Simulation summary

C vacancy with added H near the interface of nitrided SiO2 on the polar faces of 4H-SiC, 4H-SiC (0001) Si-face/SiO₂ after nitridation, interface 1, 3.8 Å into the 4H-SiC by DFT-r2SCAN (remark: one site in one model; the passivant doesn't stay bonded at the defect; the defect moves or rebonds away from this site; the same calculation in HSE06 missed its lab check) => transition level above valence band of 4H-SiC (0/-1) 1.98 eV